Relaxed structures from a DFT study of B on Si's site at the Si core of the 90° Shockley partial in SiC (F-43m)

They can include metastable forms and reference structures, such as a clean host or a free molecule. Learned potentials proposed many of the starting structures, and made any amorphous part.

The defect in the dipole's cell (BC288Si287, charge +3), relaxed in r2SCAN:
576
Lattice="15.0888 -15.1411 0.0158 16.9147 15.1411 -0.0209 0 0 12.3218" pbc="T T T"
C 8.443 -7.885 0.015
C 13.823 -7.883 0.007
Si 15.607 -7.254 0.006
C 15.643 -5.363 0.007
C 20.928 -5.38 0.007
Si 22.702 -4.782 0.024
Si 6.63 -4.687 0.007
Si 17.432 -4.734 0.004
C 22.754 -2.9 0.024
C 27.852 -2.917 0.005
C 12.182 -2.823 0.001
C 17.533 -2.845 0.002
Si 2.904 -2.201 0.002
Si 14.027 -2.209 0.003
C 2.693 -0.304 -0.001
C 14.255 -0.315 0.003
Si 11.061 0.496 0.013
C 16.261 2.211 -0.001
C 27.272 2.156 0.002
C 11.009 2.299 -0.001
Si 18.076 2.845 -0.006
Si 12.817 2.897 0.002
C 18.149 4.735 0
C 23.547 4.68 0.027
C 12.844 4.751 0.006
Si 25.351 5.324 0.002
Si 9.344 5.397 -0.005
Si 14.625 5.376 0.003
Si 19.951 5.356 0.003
C 9.342 7.241 0.003
C 14.632 7.251 0.006
C 19.972 7.26 0
Si 11.106 7.856 0.022
Si 16.403 7.888 -0.001
Si 21.764 7.89 0.004
C 11.085 9.714 0.048
C 16.372 9.777 -0.007
C 21.754 9.809 -0.007
Si 12.832 10.357 0.005
Si 18.138 10.41 -0.011
Si 23.543 2.752 0.063
Si 24.525 -2.322 0.17
C 25.059 -0.5 0.605
C 26.595 -0.493 1.312
Si 8.501 0.546 1.442
C 13.062 -12.935 1.539
Si 14.818 -12.293 1.543
C 14.743 -10.406 1.545
C 20.034 -10.356 1.531
Si 16.505 -9.767 1.545
C 11.13 -7.888 1.548
C 16.493 -7.883 1.545
C 21.779 -7.878 1.54
Si 12.928 -7.258 1.549
Si 18.261 -7.247 1.544
C 12.963 -5.352 1.55
C 18.292 -5.369 1.544
C 7.554 -5.3 1.547
Si 20.067 -4.75 1.547
Si 9.369 -4.686 1.519
Si 14.771 -4.734 1.548
C 20.147 -2.869 1.541
C 3.86 -2.799 1.547
C 14.868 -2.837 1.549
C 9.415 -2.749 1.476
Si 11.302 -2.192 1.526
Si 16.691 -2.208 1.541
C 22.167 -0.382 1.489
C 11.596 -0.29 1.548
C 16.912 -0.32 1.528
Si 18.752 0.311 1.499
Si 30.185 0.313 1.499
Si 3.506 0.364 1.542
Si 13.467 0.351 1.544
C 3.274 2.236 1.524
C 13.618 2.224 1.542
C 18.949 2.198 1.528
C 8.416 2.335 1.521
Si 26.27 2.723 1.549
Si 20.791 2.803 1.532
Si 4.978 2.932 1.527
Si 15.42 2.856 1.54
C 15.485 4.737 1.542
C 20.842 4.708 1.541
C 26.244 4.663 1.537
C 10.209 4.776 1.544
Si 6.695 5.416 1.516
Si 17.274 5.37 1.54
C 17.292 7.261 1.539
C 22.668 7.251 1.547
Si 13.749 7.874 1.548
Si 19.076 7.892 1.538
C 13.719 9.748 1.547
C 19.054 9.794 1.532
Si 15.469 10.396 1.534
Si 20.836 10.432 1.532
C 15.384 12.282 1.518
Si 17.123 12.93 1.515
C 16.917 14.823 1.498
Si 11.13 -9.809 1.55
Si 23.549 -7.285 1.554
Si 7.545 -7.243 1.557
C 23.545 -5.443 1.56
Si 25.295 -4.834 1.626
Si 21.924 -2.271 1.554
Si 26.97 -2.328 1.552
Si 5.649 -2.146 1.554
C 5.433 -0.241 1.565
Si 10.196 2.937 1.563
Si 22.652 5.323 1.565
Si 11.984 5.381 1.552
C 11.986 7.238 1.558
C 25.267 -2.993 1.715
C 24.383 2.105 1.655
Si 23.919 0.231 1.868
C 9.065 -0.292 2.973
C 29.293 -0.336 3.001
Si 21.335 0.268 3.018
Si 27.407 0.264 2.957
C 15.723 -12.926 3.08
Si 17.462 -12.278 3.087
C 12.053 -10.422 3.087
C 17.399 -10.399 3.084
Si 13.834 -9.783 3.085
Si 19.145 -9.747 3.084
C 8.442 -7.888 3.095
C 13.823 -7.886 3.087
C 19.133 -7.883 3.084
Si 15.607 -7.256 3.086
Si 20.895 -7.265 3.084
Si 10.235 -7.241 3.088
C 15.643 -5.365 3.086
C 20.905 -5.413 3.086
C 10.255 -5.307 3.081
Si 22.672 -4.841 3.093
Si 6.653 -4.659 3.093
Si 12.076 -4.711 3.09
Si 17.431 -4.736 3.085
C 22.677 -3.018 3.089
C 27.856 -2.902 3.099
C 12.146 -2.798 3.095
C 17.528 -2.848 3.082
C 6.656 -2.675 3.09
Si 2.882 -2.201 3.077
Si 14.007 -2.202 3.09
Si 19.323 -2.225 3.079
Si 8.584 -2.147 3.051
C 2.654 -0.304 3.057
C 14.223 -0.311 3.099
C 19.533 -0.337 3.057
Si 0.834 0.327 3.053
Si 16.077 0.327 3.078
Si 10.831 0.367 3.12
C 11.003 2.238 3.082
C 16.263 2.21 3.077
C 21.651 2.155 3.095
C 27.248 2.162 3.06
C 5.818 2.369 3.074
Si 18.079 2.84 3.072
Si 29.035 2.818 3.055
Si 12.785 2.865 3.091
Si 7.556 2.997 3.073
C 12.84 4.736 3.088
C 18.151 4.733 3.077
C 23.544 4.678 3.126
C 7.575 4.825 3.059
Si 25.351 5.32 3.084
Si 9.342 5.412 3.085
Si 14.618 5.368 3.085
Si 19.954 5.354 3.081
C 14.629 7.245 3.085
C 9.341 7.255 3.085
C 19.976 7.262 3.078
Si 11.111 7.854 3.105
Si 16.399 7.884 3.08
Si 21.771 7.896 3.083
C 11.095 9.701 3.129
C 16.367 9.772 3.074
C 21.767 9.826 3.073
Si 12.832 10.361 3.093
Si 18.131 10.406 3.069
C 18.042 12.298 3.056
Si 14.473 12.917 3.05
Si 6.014 0.53 3.212
Si 23.531 2.753 3.184
Si 24.358 -2.346 3.267
C 23.842 -0.513 3.731
Si 8.098 0.535 4.328
C 22.3 -0.502 4.404
C 26.74 -0.381 4.543
C 13.044 -12.939 4.617
Si 14.809 -12.299 4.621
C 14.738 -10.41 4.625
C 20.028 -10.355 4.634
Si 11.149 -9.784 4.629
Si 16.502 -9.77 4.625
C 11.138 -7.871 4.628
C 16.49 -7.887 4.626
C 21.778 -7.869 4.627
Si 12.933 -7.25 4.626
Si 18.259 -7.252 4.626
Si 23.548 -7.273 4.641
Si 7.542 -7.246 4.636
C 18.288 -5.376 4.626
C 23.547 -5.425 4.646
C 7.549 -5.309 4.632
C 12.965 -5.348 4.625
Si 20.062 -4.765 4.626
Si 9.36 -4.678 4.635
Si 14.771 -4.731 4.625
C 20.134 -2.894 4.622
C 3.815 -2.835 4.615
C 14.868 -2.837 4.624
C 9.392 -2.739 4.643
Si 21.907 -2.328 4.612
Si 26.965 -2.271 4.629
Si 5.577 -2.161 4.618
Si 16.688 -2.207 4.621
C 5.168 -0.288 4.648
C 16.9 -0.319 4.617
Si 3.417 0.34 4.623
Si 18.725 0.315 4.601
Si 30.159 0.31 4.561
C 3.254 2.23 4.615
C 13.619 2.22 4.627
C 18.934 2.203 4.616
C 8.433 2.337 4.574
Si 15.415 2.849 4.621
Si 20.769 2.816 4.62
Si 26.341 2.804 4.634
Si 4.963 2.927 4.621
Si 10.19 2.92 4.62
C 15.485 4.733 4.622
C 20.834 4.717 4.625
C 26.28 4.709 4.619
C 10.213 4.774 4.617
Si 22.644 5.333 4.647
Si 6.69 5.425 4.609
Si 11.984 5.38 4.632
Si 17.272 5.364 4.619
C 11.988 7.239 4.641
C 17.288 7.254 4.619
C 22.663 7.254 4.628
Si 13.751 7.872 4.628
Si 19.07 7.881 4.618
C 13.721 9.743 4.626
C 19.041 9.778 4.61
Si 15.467 10.396 4.613
Si 20.816 10.411 4.61
C 15.379 12.286 4.596
Si 17.117 12.929 4.593
C 16.905 14.823 4.568
Si 25.305 -4.821 4.684
C 25.282 -2.972 4.739
Si 11.279 -2.164 4.661
C 11.528 -0.27 4.709
Si 13.402 0.345 4.658
C 24.558 2.14 4.739
Si 24.991 0.258 4.951
C 7.805 -0.272 6.007
Si 21.508 0.259 6.046
Si 8.314 -2.136 6.119
C 19.619 -0.339 6.1
C 29.374 -0.339 6.12
Si 27.573 0.263 6.077
Si 6.032 0.367 6.139
C 21.684 2.156 6.136
C 5.872 2.256 6.135
Si 7.577 2.961 6.116
C 7.575 4.803 6.136
Si 18.129 10.403 6.149
C 18.037 12.295 6.139
Si 14.478 12.908 6.139
C 15.714 -12.927 6.165
Si 17.452 -12.277 6.163
C 12.056 -10.416 6.169
C 17.397 -10.396 6.168
Si 13.836 -9.779 6.167
Si 19.145 -9.737 6.167
C 8.442 -7.885 6.176
C 13.824 -7.884 6.166
C 19.14 -7.87 6.17
Si 15.607 -7.254 6.166
Si 10.237 -7.243 6.17
Si 20.907 -7.249 6.171
C 15.643 -5.363 6.165
C 20.929 -5.381 6.172
C 10.264 -5.316 6.166
Si 22.703 -4.783 6.185
Si 6.6 -4.711 6.167
Si 12.084 -4.718 6.168
Si 17.432 -4.734 6.165
C 22.755 -2.9 6.185
C 27.853 -2.915 6.166
C 6.527 -2.809 6.159
C 12.174 -2.819 6.172
C 17.532 -2.845 6.16
Si 2.875 -2.209 6.16
Si 14.019 -2.202 6.168
Si 19.334 -2.221 6.153
C 2.621 -0.315 6.167
C 14.248 -0.315 6.173
Si 0.807 0.323 6.15
Si 16.069 0.324 6.156
C 16.261 2.209 6.161
C 27.272 2.156 6.163
C 11.053 2.338 6.167
Si 18.072 2.842 6.156
Si 23.543 2.752 6.224
Si 29.046 2.828 6.151
Si 12.814 2.9 6.167
C 18.146 4.731 6.161
C 23.547 4.679 6.187
C 12.859 4.762 6.17
Si 19.947 5.35 6.164
Si 25.351 5.324 6.163
Si 9.342 5.404 6.153
Si 14.627 5.38 6.165
C 9.341 7.249 6.161
C 19.965 7.249 6.161
C 14.635 7.254 6.167
Si 11.107 7.861 6.182
Si 16.401 7.886 6.159
Si 21.755 7.877 6.165
C 11.085 9.718 6.209
C 16.366 9.773 6.154
C 21.733 9.784 6.153
Si 12.833 10.359 6.165
Si 24.526 -2.322 6.331
Si 10.861 0.501 6.324
C 25.06 -0.499 6.766
Si 8.744 0.545 7.405
C 26.596 -0.494 7.474
C 22.166 -0.382 7.648
C 8.444 2.354 7.632
C 13.059 -12.936 7.704
Si 14.815 -12.294 7.706
C 14.741 -10.406 7.707
C 20.038 -10.376 7.7
Si 11.13 -9.809 7.711
Si 16.503 -9.767 7.706
C 11.13 -7.888 7.708
C 16.492 -7.883 7.707
C 21.78 -7.889 7.71
Si 12.929 -7.259 7.707
Si 23.548 -7.288 7.716
Si 7.545 -7.242 7.717
Si 18.26 -7.247 7.707
C 12.966 -5.356 7.707
C 18.291 -5.368 7.706
C 23.544 -5.445 7.723
C 7.55 -5.301 7.705
Si 20.067 -4.751 7.709
Si 9.357 -4.651 7.688
Si 14.772 -4.734 7.706
C 20.147 -2.869 7.701
C 3.825 -2.826 7.707
C 14.873 -2.839 7.706
C 9.383 -2.674 7.658
Si 21.924 -2.272 7.714
Si 26.97 -2.329 7.714
Si 5.603 -2.191 7.71
Si 11.314 -2.16 7.702
Si 16.694 -2.207 7.699
C 5.315 -0.293 7.712
C 16.921 -0.32 7.683
Si 13.461 0.332 7.732
Si 18.755 0.311 7.657
Si 30.18 0.312 7.668
Si 3.44 0.35 7.692
C 3.27 2.229 7.688
C 13.626 2.217 7.709
C 18.95 2.198 7.689
Si 26.27 2.723 7.71
Si 20.791 2.802 7.693
Si 4.988 2.907 7.655
Si 15.417 2.851 7.703
Si 10.193 2.973 7.682
C 15.486 4.734 7.705
C 20.842 4.707 7.702
C 26.244 4.663 7.698
C 10.217 4.807 7.704
Si 22.652 5.322 7.726
Si 6.701 5.4 7.685
Si 11.989 5.393 7.706
Si 17.272 5.367 7.702
C 11.99 7.248 7.719
C 22.667 7.249 7.708
C 17.288 7.257 7.701
Si 13.751 7.878 7.708
Si 19.07 7.884 7.699
C 13.719 9.751 7.709
C 19.042 9.782 7.693
Si 15.468 10.396 7.695
Si 20.819 10.412 7.691
C 15.381 12.282 7.682
Si 17.118 12.928 7.679
C 16.908 14.821 7.675
Si 25.295 -4.835 7.787
C 11.679 -0.299 7.78
C 24.383 2.105 7.815
C 25.267 -2.994 7.876
Si 23.919 0.231 8.028
Si 27.405 0.264 9.121
C 15.728 -12.926 9.246
Si 17.465 -12.276 9.244
C 12.052 -10.424 9.247
C 17.399 -10.4 9.246
Si 13.833 -9.783 9.246
Si 19.147 -9.754 9.241
C 13.823 -7.888 9.246
C 19.134 -7.889 9.246
Si 15.606 -7.256 9.246
Si 20.896 -7.27 9.247
Si 10.236 -7.24 9.243
C 15.644 -5.366 9.246
C 20.904 -5.417 9.249
C 10.258 -5.304 9.233
Si 6.65 -4.666 9.247
Si 12.084 -4.719 9.245
Si 17.431 -4.735 9.245
C 17.529 -2.847 9.242
C 6.638 -2.701 9.241
Si 2.883 -2.208 9.243
Si 14.025 -2.205 9.248
Si 19.324 -2.223 9.239
Si 8.528 -2.076 9.239
C 2.666 -0.307 9.244
C 19.536 -0.335 9.217
C 29.289 -0.337 9.168
Si 0.832 0.327 9.229
Si 16.103 0.324 9.241
Si 21.337 0.268 9.179
Si 5.892 0.497 9.22
C 16.271 2.21 9.24
C 27.247 2.162 9.223
C 5.866 2.3 9.217
C 10.989 2.255 9.227
Si 18.082 2.841 9.234
Si 29.034 2.817 9.218
Si 7.617 2.916 9.194
Si 12.782 2.867 9.235
C 12.838 4.737 9.247
C 18.152 4.733 9.239
C 7.584 4.769 9.228
Si 25.351 5.321 9.245
Si 9.339 5.404 9.239
Si 14.617 5.368 9.243
Si 19.954 5.354 9.242
C 9.337 7.249 9.249
C 14.629 7.245 9.246
C 19.976 7.261 9.239
Si 16.399 7.884 9.24
Si 21.77 7.894 9.243
C 16.367 9.772 9.236
C 21.764 9.821 9.232
Si 18.131 10.404 9.231
C 18.043 12.298 9.222
Si 14.472 12.916 9.214
C 8.442 -7.887 9.255
Si 22.671 -4.843 9.255
C 22.676 -3.02 9.251
C 27.855 -2.903 9.262
C 12.166 -2.817 9.251
C 14.285 -0.317 9.26
C 8.776 -0.158 9.276
Si 10.789 0.399 9.256
C 21.653 2.155 9.256
Si 23.532 2.754 9.345
C 23.544 4.679 9.288
Si 11.108 7.851 9.264
C 11.093 9.699 9.292
Si 12.831 10.36 9.255
Si 24.358 -2.347 9.428
C 23.842 -0.514 9.892
C 22.3 -0.502 10.565
C 26.737 -0.382 10.705
Si 30.159 0.31 10.726
B 8.461 0.621 10.678
C 8.431 2.202 10.745
C 16.91 14.824 10.738
C 13.047 -12.939 10.779
Si 14.811 -12.298 10.783
C 14.738 -10.409 10.787
C 20.041 -10.369 10.784
Si 11.149 -9.786 10.788
Si 16.501 -9.77 10.786
C 11.14 -7.875 10.784
C 16.489 -7.887 10.787
C 21.781 -7.883 10.788
Si 12.935 -7.254 10.786
Si 18.257 -7.251 10.784
Si 23.549 -7.278 10.803
Si 7.545 -7.243 10.796
C 12.97 -5.354 10.784
C 18.286 -5.375 10.786
C 23.546 -5.429 10.808
C 7.556 -5.302 10.789
Si 20.061 -4.764 10.786
Si 25.304 -4.824 10.846
Si 9.37 -4.682 10.781
Si 14.775 -4.735 10.786
C 20.133 -2.892 10.783
C 3.847 -2.814 10.781
C 14.878 -2.841 10.786
C 9.418 -2.745 10.774
Si 21.906 -2.328 10.773
Si 26.963 -2.272 10.791
Si 5.63 -2.179 10.773
Si 11.299 -2.194 10.794
Si 16.696 -2.207 10.783
C 5.384 -0.276 10.781
C 11.561 -0.292 10.796
C 16.92 -0.319 10.783
Si 13.467 0.345 10.78
Si 18.736 0.315 10.765
Si 3.468 0.361 10.779
C 3.283 2.235 10.77
C 13.614 2.221 10.782
C 18.939 2.204 10.778
Si 20.772 2.818 10.781
Si 26.34 2.803 10.795
Si 4.994 2.92 10.776
Si 10.17 2.909 10.754
Si 15.421 2.853 10.777
C 15.485 4.735 10.783
C 20.836 4.719 10.787
C 26.28 4.709 10.78
C 10.201 4.757 10.779
Si 22.646 5.335 10.809
Si 6.704 5.406 10.762
Si 11.978 5.373 10.786
Si 17.275 5.368 10.78
C 11.983 7.231 10.801
C 17.291 7.258 10.78
C 22.666 7.258 10.789
Si 13.748 7.868 10.787
Si 19.075 7.887 10.779
C 13.72 9.74 10.788
C 19.051 9.788 10.772
Si 15.468 10.396 10.774
Si 20.83 10.421 10.77
C 15.382 12.287 10.76
Si 17.122 12.93 10.758
C 25.281 -2.974 10.9
C 24.557 2.14 10.9
Si 24.989 0.258 11.113
C 8.236 -0.193 12.108
Si 21.509 0.259 12.209
Si 27.571 0.262 12.238
C 15.726 -12.925 12.321
Si 17.465 -12.275 12.326
C 12.056 -10.415 12.33
C 17.402 -10.395 12.324
Si 13.835 -9.779 12.329
Si 19.148 -9.736 12.321
C 19.14 -7.87 12.323
Si 10.241 -7.251 12.326
Si 20.907 -7.248 12.326
C 10.271 -5.331 12.315
Si 12.089 -4.729 12.324
C 6.596 -2.753 12.319
Si 19.335 -2.221 12.315
Si 8.421 -2.139 12.262
C 19.622 -0.339 12.265
C 29.371 -0.34 12.28
Si 0.834 0.329 12.305
Si 16.084 0.325 12.315
Si 6.118 0.451 12.311
C 21.684 2.156 12.298
C 5.886 2.286 12.307
Si 29.046 2.828 12.311
Si 7.602 2.947 12.271
C 7.586 4.786 12.298
C 18.056 12.306 12.3
Si 14.478 12.907 12.3
